| compound | space group | system | theory | remark | result |
|---|---|---|---|---|---|
| β-hydrogen elimination Ru(C2H5)Cp(CO)2* → Ru(C2H4)Cp(CO)2* + H* over Ru(10-15) precovered with 8.9 CO per nm² | - | lateral cell area: 1.69 nm² | r2SCAN+rVV10//rev-vdW-DF2 | the same calculation in rev-vdW-DF2 missed its lab check on clean surfaces' barriers; it binds differently on the clean surface | transition-state energy relative to that on the clean surface, both referenced to the gas phase 0.84 eV |
| AlN | - | technetium-for-aluminum substitution, charge +1, spin 1/2, about Cs symmetry, nucleus: N with 3 Al at 1.90 to 1.92 Å and 1 Tc at 1.96 Å, 1.96 Å from the atom with the most spin, mean of 2 alike | HSE06 | - | ¹⁴N isotropic hyperfine coupling constant -1.84 MHz; ¹⁴N anisotropic hyperfine constant b (A∥ = a + 2b) 1.89 MHz; ¹⁴N nuclear quadrupole coupling constant -1.32 MHz; asymmetry parameter η 0.85; local spin population from Voronoi analysis 0.021 electrons; N<sub>s</sub>↑ − N<sub>s</sub>↓ in the atom's PAW sphere -0.001 electrons |
| an extra N atom in amorphous Ta75Si25 | - | mean over cells, without zero-point energy | PBEsol on rescaled r2SCAN geometries | not checked against measurements; for H in metallic glasses such barriers are mostly above the measured ones; a learned potential made the glass | permeation activation energy E<sub>P</sub> per atom with respect to N<sub>2</sub> gas -0.62 eV |
| β-Si<sub>3</sub>N<sub>4</sub>(0001) with 6.0 NH<sub>2</sub>/nm² and 6.0 NH/nm² | - | band of the bend of NH bonded to two Si (the higher in wavenumber of 2 such; one mode per cell) at the reacting site before the step N-H* + N-Hf(NH2)3* → (N)2Hf(NH2)2* + NH3 (earlier: HfCl4 binds at N-H and loses Cl as HCl, then NH3 replaces the grafted group's Cl with NH2, releasing HCl (three times)), A<sub>cell</sub> = 1.5 nm² | r2SCAN+rVV10 | not checked against measurements | IR intensity per cell with the field normal to the surface 0.0 km/mol |
| GaN | - | iridium in an interstitial position, charge 0, spin 1/2, about Cs symmetry, nucleus: N with 3 Ga at 1.88 to 2.02 Å and 1 Ir at 1.99 Å, 1.99 Å from the atom with the most spin, mean of 2 alike | PBEsol on HSE06 geometries | - | ¹⁴N isotropic hyperfine coupling constant 5.87 MHz; ¹⁴N anisotropic hyperfine constant b (A∥ = a + 2b) 9.43 MHz; ¹⁴N nuclear quadrupole coupling constant -0.99 MHz; local spin population from Voronoi analysis 0.193 electrons |
| monoclinic ZrO2 | P21/c | Cl on O's site next to F on O's site, charge 0, on the O site with 3 Zr at 2.05 to 2.16 Å, atom: Zr with 5 O at 2.11 to 2.26 Å, 1 F at 2.32 Å and 1 Cl at 2.46 Å, 2.3 Å from the defect | r2SCAN | - | net Bader charge on Zr in the ground state 2.22 e; Bader charge difference Δq of Zr (defective minus pristine crystal) -0.44 e |
| SiHCl<sub>3</sub>* → SiHCl<sub>2</sub>* + Cl* on Si-terminated C54-TiSi<sub>2</sub>(111) with preadsorbed N(CH<sub>3</sub>)<sub>2</sub> at 3.7 nm⁻² | - | lateral cell area: 1.36 nm² | optB88-vdW//rev-vdW-DF2 | the same calculation in rev-vdW-DF2 missed its lab check on clean surfaces' barriers; the layer rearranges into a higher form than its reference, and a lower one may exist; the barrier may be too high, as the path starts above the reactants' lowest state; the surface itself rearranges; only an estimate, as no saddle converged | reverse activation energy relative to the separately adsorbed products 1.48 eV |
| cubic Al | Fm-3m, cubic | randomly distributed Ge_Al substitutional defects, c = 12.0/100 per lattice site, no phonons, direction-averaged | LDA + Kubo-Greenwood on PBEsol geometries | - | residual electrical resistivity 6.3 μΩ cm; specific residual resistivity of the defects ρ<sub>0</sub>/c 0.52 μΩ cm per % of sites |
| baddeleyite-type HfO<sub>2</sub> | - | scandium-for-hafnium substitution, charge +1, spin 1, about C1 symmetry, nucleus: Hf with 7 O at 2.04 to 2.24 Å, 2.16 Å from the atom with the most spin | PBEsol on HSE06 geometries | a lower, rearranged state exists | local spin population from Voronoi analysis -0.009 electrons |
| InN(0001) with H background coverage around the reaction site | - | reaction C2H5* + H* → C2H6(g) (recombinative desorption) at two neighbouring top atoms (In-C2H5 and In-H), 0.75 ML H coverage, 1.30 nm² surface cell | r2SCAN+rVV10 | this method missed its lab check on barriers | activation energy 1.74 eV |
| gaseous SiH3(iBu) | - | name: isobutylsilane | binary-encounter-Bethe (BEB) theory on G0W0 levels//ωB97X-D3(BJ) | not checked against measurements | total electron-impact ionization cross section at 100 eV 15.6 Å²; total electron-impact ionization cross section at 200 eV 12.0 Å²; total electron-impact ionization cross section at 500 eV 6.88 Å²; total electron-impact ionization cross section at 1000 eV 4.13 Å² |
| lone C atom on free-standing graphene with a 90°-rotated C-C bond (Stone-Wales defect) | - | - | HSE06-D3(BJ) on r2SCAN+rVV10 geometries | barely checked against measurements; bonds of the sheet break open; new bonds form within the sheet | energy relative to an adatom on the pristine sheet, at its deepest site -5.48 eV |
| (111)-oriented bixbyite In<sub>2</sub>O<sub>3</sub> with a bare surface | - | N atom (bonded to 2 C and Hf) of intact adsorbed HfCp(NMe2)3, surface concentration Γ = 0.56 nm⁻² | HSE06 ΔSCF on r2SCAN+rVV10 geometries | its lab check passed, but had no case like this; at best metastable, as a reacted form is lower | E<sub>B</sub>(N 1s) (adsorbate-free surface E<sub>vac</sub> = 0, calibrated to one experimental line) 402.76 eV |
| near-interface Mg_Hf in an a-HfO<sub>2</sub>/a-InGaZn<sub>4</sub>O<sub>7</sub> stack | - | site in the amorphous HfO<sub>2</sub> film, 0.7 Å off interface 1, CN = 5 (O) | HSE06 | one site in one model | total spin moment in charge state +1 1 μ_B; closest-neighbor bond length of the Mg atom, to O, charge state +1 1.943 Å; IAO partial charge on Mg (charge state +1) 1.62 e; largest local magnetic moment by Hirshfeld analysis, on O, charge state +1 0.59 μ_B |
| low quartz (O<sub>2</sub>Si) | - | complex formed by a sulfur-for-oxygen substitution and a zirconium-for-silicon substitution, charge +2, atom: Zr with 6 O at 1.89 to 2.49 Å and 1 S at 3.02 Å, part of the defect | r2SCAN ΔSCF | such values missed their lab check, which had only other elements | Zr 3d BE shift referenced to the zirconium-on-silicon defect with charge 0 2.86 eV; Zr 3d BE shift due to initial-state effects, relative to the Zr-on-Si defect at q = 0 3.26 eV; final-state relaxation contribution to the Zr 3d BE shift (reference: Zr on the Si sublattice at charge 0) -0.40 eV |
| aqueous acid attack by H<sub>3</sub>O⁺ on cluster-modeled InP (In(OH)<sub>2</sub>(H<sub>2</sub>O)-PH<sub>2</sub>) with hydrolytic In-P bond rupture | - | extra explicit H2O: 4, etchant: 1 mol/L, reaction type: hydrolysis | r2SCAN-D4/SMD//B3LYP-D4 | this method missed its lab check; the change with temperature is unreliable; the metal has fewer neighbors than in many solids, so may react far more easily than its film; the metal may hold too few waters; ωB97M-V's barriers on metals are below measured ones | log10 k (Eyring, per bond, k in s⁻¹, 80 °C, 1 M etchant) 1.0; log10 k (Eyring, per bond, k in s⁻¹, 160 °C, 1 M etchant) 3.1 |
| CoSi<sub>2</sub>(001)/Pca2_1-Hf<sub>0.5</sub>Zr<sub>0.5</sub>O<sub>2</sub>(001)/CoSi<sub>2</sub>(001) junction in short circuit with Si termination of both electrodes | - | 8 cation planes thick, ordered alloy, fluorite-type CoSi2 strained to fit the film, abrupt single-domain model, polarization counted from cubic fluorite, with 1/2 H added for each outermost cation at its top interface, polarized away from the top interface | LDA on r2SCAN+rVV10 geometries | not checked against measurements; the electrode is strained by up to 5.1% | change in the top electron barrier on going from the stoichiometric to the off-stoichiometric interface -0.17 eV |
| Ti5Si3 | P63/mcm | Zr on Ti's site, the lowest of the inequivalent sites | r2SCAN | - | atomic magnetic moment of zirconium 0 μ_B; trace of the relaxation volume tensor 5.9 Å^3; shortest Zr-Si interatomic distance 2.63 Å; shortest Zr-Ti interatomic distance 3.17 Å |
| the reaction Al(iPr-amd)I2* → AlI2* + iPr-amd* on Al-terminated Ni2Al3(10-11) | - | iPr-amd: N,N'-diisopropylacetamidinate | r2SCAN+rVV10//rev-vdW-DF2 | this method puts whole depositions too far uphill | ΔE<sub>rxn</sub> (species adsorbed separately) -0.33 eV |
| O vacancy in amorphous In-Ga-Sn-Zn oxide (In:Ga:Sn:Zn = 2:1:1:2) | - | - | r2SCAN | a learned potential made the glass; not checked against measurements | σ(E<sub>m</sub>,min) over sites, single vacancy hop, q = +2 0.33 eV |
| In-Zn-O in the amorphous phase (In:Zn at. ratio 2:1) | - | O atom (bonded to 3 In and 1 Zn; 2.52 Å from the defect) at an O vacancy (charge +2; the missing O was bonded to 2 In and 1 Zn; nearest metals In at 2.1 Å, Zn at 2.4 Å, In at 3.0 Å, Zn at 3.0 Å and In at 3.2 Å) | LAK on r2SCAN geometries | such values missed their lab check; a learned potential made the glass; includes a lasting rearrangement of the glass | nuclear quadrupole coupling constant C_Q of ¹⁷O 3.95 MHz |
| gas-phase proton-transfer reaction WBr₅ + CH₃OH → W(CH₃O)Br₄ + HBr | - | - | ωB97X-D3(BJ) | - | ΔS‡ (298 K, 1 bar, doublet path, vs. separated reactants) -169.3 J/(mol K); zero-point energy of the doublet transition state relative to the separated reactants -10.1 kJ/mol |
| amorphous In-Ga oxide (In:Ga = 1:5) | - | O atom (bonded to 3 Ga; 3.18 Å from the defect) at an O vacancy (charge +2; the missing O was bonded to 3 Ga; nearest metals Ga at 2.1 Å, Ga at 2.4 Å, Ga at 3.0 Å, Ga at 3.1 Å and Ga at 3.6 Å) | r2SCAN | such values missed their lab check; a learned potential made the glass; includes a lasting rearrangement of the glass | nuclear quadrupole coupling constant C_Q of ¹⁷O -3.50 MHz; electric field gradient asymmetry parameter 0.86 |
| the gas-phase ion-pair formation e⁻ + ZrCl3(hmds) → ZrCl2(hmds)⁺ (rearranged) + Cl⁻ + e⁻ | - | hmds: bis(trimethylsilyl)amido | PBE0-D3(BJ)//ωB97X-D3(BJ) | not checked against measurements | thermochemical reaction threshold ΔE(0 K) 6.96 eV |
| chlorine interstitial defect in a-In-Zn-O, In/Zn = 1/1 | - | averaged over sites | DD-PBE0 + transition-state theory with r2SCAN prefactors | a learned potential made the glass; not checked against measurements; a lower hop is often missed; one hop doesn't show how mobile it is | log10(rate/s⁻¹) of the lowest-barrier Cl hop to a new site, q = -1, T = 100 °C -4.2; log10(rate/s⁻¹) of the lowest-barrier Cl hop to a new site, q = -1, T = 250 °C 0.6; log10(rate/s⁻¹) of the lowest-barrier Cl hop to a new site, q = -1, T = 400 °C 3.3 |
| orthorhombic Sb<sub>2</sub>Se<sub>3</sub> | - | magnesium-for-antimony substitution, 4c site, 6-fold coordinated by selenium, average site–Se distance 2.95 Å | DD-RSH-CAM | this method missed its lab check | highest stable charge q 1 e; lowest stable defect charge state -1 e |
| amorphous multicomponent oxide with In, Ga and Zn cations in a mole ratio of 2:1:3 | - | In atom (bonded to 6 O at 2.06 to 2.47 Å), defect-free, melt-quenched sample 6 | r2SCAN with semicore states | such values missed their lab check, which had only other elements; a learned potential made the glass; the sign means little, as η is near 1 | ¹¹⁵In nuclear quadrupole coupling constant (C_Q) 399 MHz |
| a-InGaZnO<sub>4</sub> (cooling rate 270 K/ps) | - | Ga atom (bonded to 4 O; 3.47 Å from the defect) at an O vacancy with one H 3.5 Å away (charge -1; as H on metal; the missing O was bonded to 1 In and 3 Zn; the metals nearest to the vacant site are In at 1.6 Å, In at 1.8 Å, Zn at 2.0 Å, Zn at 3.6 Å and In at 3.9 Å) | r2SCAN | not checked against measurements; a learned potential made the glass; metals trap two of the electrons, and in HSE06 such forms are almost never as stable as charge +1; includes a lasting rearrangement of the glass; without the cell's charged background, about 0.2 eV higher per unit of positive charge; with the core hole its sign may differ | initial-state Ga 1s core-level shift (CLS) from the mean Ga binding energy in the defect-free film 0.18 eV; Ga 1s binding energy shift in the initial-state approximation, relative to the same atom without the defect 0.05 eV |
| third saddle point along the reaction path for Si–O bond rupture by HF in water-solvated Si(OH)F<sub>2</sub>-OSiH<sub>3</sub> (cluster model for SiO<sub>2</sub>) | - | 1 further explicit water, etchant at 1 mol/L, associative path; at this point: 2 H transfers | ωB97M-V/SMD//B3LYP-D4 | - | WBI of the Si–O bond to the leaving group 0.58; charge of the central Si in Knizia's intrinsic atomic orbital scheme 2.02 e; IAO partial charge of the leaving oxygen atom -1.03 e |
| near-interface interstitial O atom in the Al<sub>2</sub>O<sub>3</sub>-on-Al<sub>0.25</sub>Ga<sub>0.75</sub>N(0001) stack | - | 5.9 Å into the Al0.25Ga0.75N from interface 1, the Ga face, (0001), of Al0.25Ga0.75N against Al2O3, bonded to 1 Al + 3 Ga at charge +2, bonded to 1 Al + 2 Ga at charge -2 | HSE06 | one site in one model; a metastable level; its depth differs with its charge; this method missed its lab check; includes rebonding | Franck–Condon (vertical) charge transition level, -1 → -2, above the Al<sub>0.25</sub>Ga<sub>0.75</sub>N valence band edge 4.37 eV; lattice relaxation energy following the vertical -1 → -2 transition 1.89 eV; Franck–Condon (vertical) charge transition level, -2 → -1, above the Al<sub>0.25</sub>Ga<sub>0.75</sub>N valence band edge 1.17 eV; lattice relaxation energy following the vertical -2 → -1 transition 1.31 eV; offset ΔQ of the potential energy minima in the configuration coordinate diagram, -1/-2 15.1 amu^½ Å |
| SiGe oxide etching by aqueous HF plus H<sub>3</sub>O⁺ (cluster GeF<sub>3</sub>-OSiH<sub>3</sub>, Ge-O bond broken) | - | 3 extra explicit H2O, [preassociated etchant] = 1 M, associative mechanism | ωB97M-V/C-PCM//B3LYP-D4 | this method missed its lab check; the change with temperature is unreliable; the vibrations don't confirm a saddle | log10 of the pseudo-first-order Eyring rate constant per bond in s⁻¹ at 80 °C and 1 mol/L preassociated etchant 4.8 |
| Ga-Zn-O in the amorphous phase (Ga:Zn at. ratio 1:1) | - | O atom (bonded to 1 Ga and 3 Zn; to 1 Ga and 2 Zn without the defect; 3.02 Å from the defect) at an O vacancy holding two H (charge 0; as two H on metals; the missing O was bonded to 2 Ga and 1 Zn; nearest metals Ga at 1.7 Å, Ga at 2.9 Å, Ga at 3.1 Å, Zn at 3.6 Å and Ga at 3.7 Å) | r2SCAN | such values missed their lab check; a learned potential made the glass; includes a lasting rearrangement of the glass | nuclear quadrupole coupling constant C_Q of ¹⁷O 3.14 MHz; electric field gradient asymmetry parameter 0.70 |